Calculated properties

With GGA-PBEsol, we obtain for BeZn4STe4 in I-4 a Debye temperature from elastic wave velocities of 262.0 K.